Computed values

* BiSbSe2Te (space group Cm, #8): rVV10 volume per atom 31.4 Å3/atom